With collision-limit rate theory on r2SCAN-D4//ωB97X-D3(BJ), we obtain for the gas-phase insertion Nb(CH3)3Cl2 + SiCl2 → Nb(SiCl3)(CH3)3Cl (remark: the same calculation in ωB97M-V missed its lab check on rates; no saddle was found, and the real rate may be far lower; may be far slower at low pressure) a log10 of an upper bound on the rate constant in cm³ molecule⁻¹ s⁻¹ (100 °C, high-pressure limit) of -9.6, a log10 of an upper bound on the rate constant in cm³ molecule⁻¹ s⁻¹ (200 °C, high-pressure limit) of -9.5, a log10 of an upper bound on the rate constant in cm³ molecule⁻¹ s⁻¹ (300 °C, high-pressure limit) of -9.5 and a log10 of an upper bound on the rate constant in cm³ molecule⁻¹ s⁻¹ (400 °C, high-pressure limit) of -9.4. Calculations on the vapor-phase ligand metathesis of Co(CH$_2$CHCH$_2$)(CO)$_3$ with AlI$_3$ giving CoI(CO)$_3$ and Al(CH$_2$CHCH$_2$)I$_2$ with collision-limit rate theory on ωB97M-V//ωB97X-D3(BJ) (remark: not checked against measurements; no saddle was found, and the real rate may be far lower; needs a change of spin, so may be far slower; another path, which needs no crossing of spins, may set the rate) yield a log10 of an upper bound on the rate constant in cm³ molecule⁻¹ s⁻¹ (100 °C, triplet path, high-pressure limit) of -9.7, a log10 of an upper bound on the rate constant in cm³ molecule⁻¹ s⁻¹ (200 °C, triplet path, high-pressure limit) of -9.7, a log10 of an upper bound on the rate constant in cm³ molecule⁻¹ s⁻¹ (300 °C, triplet path, high-pressure limit) of -9.6 and a log10 of an upper bound on the rate constant in cm³ molecule⁻¹ s⁻¹ (400 °C, triplet path, high-pressure limit) of -9.6. Calculations on the formation of RhH(Me-amd)(SiHCl$_2$)(CO) from Rh(Me-amd)(CO) and SiH$_2$Cl$_2$ by gas-phase oxidative addition (Me-amd: N,N'-dimethylacetamidinate) with collision theory for hard spheres 5 Å across (remark: not checked against measurements; no saddle was found, and the real rate may be far lower; may be far slower at low pressure) yield a log10 of an upper bound on the rate constant in cm³ molecule⁻¹ s⁻¹ (100 °C, high-pressure limit) of -9.6, a log10 of an upper bound on the rate constant in cm³ molecule⁻¹ s⁻¹ (200 °C, high-pressure limit) of -9.5, a log10 of an upper bound on the rate constant in cm³ molecule⁻¹ s⁻¹ (300 °C, high-pressure limit) of -9.5 and a log10 of an upper bound on the rate constant in cm³ molecule⁻¹ s⁻¹ (400 °C, high-pressure limit) of -9.4.